Calculations on cubic Ta3TiMn8Al4 in Pm-3m, #221 with PET-OMat-S (machine-learned potential) yield a V/N of 13.3 Å³/atom.